We ran SevenNet-l3i5 (machine-learned potential) on AgZnAs [F-43m] and found that its average volume per atom is 20.3 Å³/atom. When B4N3P [#38] is calculated with vdW-DF2, the electron band mass is 0.41 m0. When smithsonite (ZnCO3) [#167] (-3.6% uniaxial strain along [0001]) is calculated with AM05, the energy difference ΔE with respect to the unstrained lattice is 4.246 meV atom⁻¹ and the uniaxial stress (+ tensile, − compressive) is -4.146 GPa. We ran DFT (PBE) on AlNbC2 [#123] and found that its B_0 is 250 GPa. When FeHgBa2S4 [#123] (-0.5% biaxial strain in the (110) plane) is calculated with SevenNet-l3i5 (machine-learned potential), the average volume per atom is 29.4 Å³/atom. We ran PBE+D3(BJ) on Bi2LaLi3 [#164] (remark: without LO-TO splitting) and found that its maximum zone-center phonon frequency (no LO-TO splitting) is 396 cm⁻¹. When Hg2ZnTe3 [Imm2] (-0.75% biaxial strain in the (010) plane) is calculated with Stillinger-Weber (force field), the lowest optical-branch frequency at the BZ center (negative for an imaginary mode) is 46.21 cm⁻¹. We ran rSCAN on ReWS2Se2 [#164] and found that its N(E) within ~0.4 eV of E_F is 0.424 states/eV per atom.